First-principles data

Crystal & Symmetry & System & Theory & ⁷³Ge NQCC (eQV_zz/h) [MHz] & Site spin magnetisation (Voronoi-cell integration) [electrons] \\
\hline
rutile GeO2 & P42/mnm & Rh on Ge's site, charge +1, spin 1, about D2h symmetry, nucleus: Ge with 6 O at 1.87 to 1.95 Å, 3.47 Å from the atom with the most spin, mean of 4 alike & DD-PBE0 on HSE06 geometries & 19.5 & -0.002 \\